1. ZrN [Fm-3m], in shear on (001) along [100], other stresses relaxed: r²SCAN d_min(Zr–N) at peak stress (neighbor pairs of the unstrained lattice) 2.24 Å, maximum Zr–N bond length at peak stress (bonds as defined in the unstrained crystal) 2.53 Å